Q: What does HSE06 give for Ba3AsAt3 (space group P21/m)?
A: The theoretical band gap is 2.18 eV.

Task: estimate the r2SCAN result for BeNiSc (space group Cmcm, orthorhombic).
Answer: theoretical band gap 0.00 eV